formula & space group & functional & remark & formation energy from the elements [eV atom⁻¹] \\
\hline
InVP2Br2 & P-6m2 & vdW-DF2 & doubtful: it includes the strain energy of another functional's geometry & -0.5 \\
monoclinic Ti5C2N3 & C2/m & DFT-r2SCAN & - & -1.6 \\
Cd5ZnSe6 & P-3m1 & DFT-PBEsol & - & -0.5 \\
orthorhombic AlPS4 & P222 & PET-MAD-S 1.6+D3(BJ) (machine-learned potential) & - & -0.7 \\
orthorhombic In3P2Sb & C222_1 & vdW-DF-cx & - & -0.1 \\
triclinic NaV4Cr3O12 & P1 & PBE+U & - & -2.3 \\
orthorhombic GaScBN3 & Amm2 & rVV10 & - & -0.6 \\
monoclinic TlAu7O4 & C2/m & DFT-PBE & - & -0.1 \\
tetragonal Sr2GaVN4 & P4mm & PET-OMat-S (machine-learned potential) & - & -0.8 \\
orthorhombic HoCrSi2O7 & Cmme & PBE+U & - & -3.2 \\
orthorhombic CoNi2Ge6 & Immm & rSCAN & doubtful: it includes the strain energy of another functional's geometry & -0.1 \\
tetragonal ordered Sc0.5Al0.5N & I4_1/amd & SCAN & doubtful: it includes the strain energy of another functional's geometry & -1.7 \\